First-principles data

[PBE0-D3(BJ)/SMD//B3LYP-D4 with 12 explicit outer waters] [Co(C2H8N2)(H2O)4]²⁺(aq) ⇌ [Co(C2H8N2)(OH)(H2O)3]⁺(aq) + H⁺(aq), ligand, in any protonation state: ethylenediamine (remark: the same calculation in ωB97M-V/SMD missed its lab check; the method's mean absolute error on like measurements is 2.2 log units): pKa (25 °C) = 9.5
[r2SCAN-D4/SMD//B3LYP-D4 with no outer waters and a literature proton hydration energy] the aqueous equilibrium [WO2(C2H4NO2)(OH)2]⁻ ⇌ [WO3(C2H4NO2)(OH)]²⁻ + H⁺, ligand, in any protonation state: glycinate (remark: the same calculation in ωB97M-V/SMD missed its lab check; the method's mean absolute error on like measurements is 4.0 log units): pKa (25 °C) = 13.2
[r2SCAN-D4/SMD//B3LYP-D4 with no outer waters and a literature proton hydration energy] H⁺ dissociation from C4H8NO4⁺ (the conjugate acid of C4H7NO4) in aqueous medium, ligand, in any protonation state: L-aspartate (remark: the same calculation in ωB97M-V/SMD missed its lab check; the method's mean absolute error on like measurements is 3.4 log units): pKa (25 °C) = -0.6
[PBE0-D3(BJ)/SMD//B3LYP-D4 with no outer waters and a literature proton hydration energy] solution-phase equilibrium [Mn(OH)3(H2O)]⁻ ⇄ [Mn(OH)4]²⁻ + H⁺ (solvent: water) (remark: the same calculation in ωB97M-V/SMD missed its lab check; the method's mean absolute error on like measurements is 4.1 log units): pKa (25 °C) = 18.2
[r2SCAN-D4/SMD//B3LYP-D4 with no outer waters and a literature proton hydration energy] reaction [VO2Cl2]⁻ + H2O ⇌ [VO2Cl2(OH)]²⁻ + H⁺ in aqueous solution (remark: the same calculation in ωB97M-V/SMD missed its lab check; the method's mean absolute error on like measurements is 4.0 log units): pKa (25 °C) = 12.1
[r2SCAN-D4/SMD//B3LYP-D4 with 12 explicit outer waters] [Fe(OH)(H2O)5]²⁺(aq) ⇌ [Fe(OH)2(H2O)4]⁺(aq) + H⁺(aq) (remark: the same calculation in ωB97M-V/SMD missed its lab check; the method's mean absolute error on like measurements is 2.6 log units): pKa (25 °C) = 1.5
[LC-ωPBE-D3(BJ)/SMD//B3LYP-D4 with no outer waters and a literature proton hydration energy] the aqueous equilibrium [CoCl3(H2O)3]⁻ ⇌ [CoCl3(OH)]²⁻ + 2 H2O + H⁺ (remark: the same calculation in ωB97M-V/SMD missed its lab check; the method's mean absolute error on like measurements is 4.1 log units): pKa (25 °C) = 6.3
[PBE0-D3(BJ)/SMD//B3LYP-D4 with 12 explicit outer waters] aqueous deprotonation reaction [Pt(OH)(H2O)3]⁺ → [Pt(OH)2(H2O)2] + H⁺ (remark: the same calculation in ωB97M-V/SMD missed its lab check; the method's mean absolute error on like measurements is 2.2 log units): pKa (25 °C) = 4.3
[r2SCAN-D4/SMD//B3LYP-D4 with no outer waters and a literature proton hydration energy] [Cu(C2H4NO2)(H2O)] = [Cu(C2H4NO2)(OH)]⁻ + H⁺ in aqueous solution, ligand, in any protonation state: glycinate (remark: the same calculation in ωB97M-V/SMD missed its lab check; the method's mean absolute error on like measurements is 4.0 log units): pKa (25 °C) = 9.7
[PBE0-D3(BJ)/SMD//B3LYP-D4 with 12 explicit outer waters] the aqueous equilibrium [Ga(C6H4O2)(H2O)4]⁺ ⇌ [Ga(C6H4O2)(OH)(H2O)3] + H⁺, ligand, in any protonation state: catecholate (remark: the same calculation in ωB97M-V/SMD missed its lab check; the method's mean absolute error on like measurements is 2.2 log units): pKa (25 °C) = 4.1
[r2SCAN-D4/SMD//B3LYP-D4 with 12 explicit outer waters] aqueous deprotonation reaction [InCl2(H2O)4]⁺ → [InCl2(OH)(H2O)3] + H⁺ (remark: the same calculation in ωB97M-V/SMD missed its lab check; the method's mean absolute error on like measurements is 2.6 log units): pKa (25 °C) = 6.1
[r2SCAN-D4/SMD//B3LYP-D4 with 12 explicit outer waters] the aqueous equilibrium [Fe(C3H3O4)(H2O)5]²⁺ ⇌ [Fe(C3H2O4)(H2O)4]⁺ + H2O + H⁺, ligand, in any protonation state: malonate (remark: the same calculation in ωB97M-V/SMD missed its lab check; the method's mean absolute error on like measurements is 2.6 log units): pKa (25 °C) = -4.0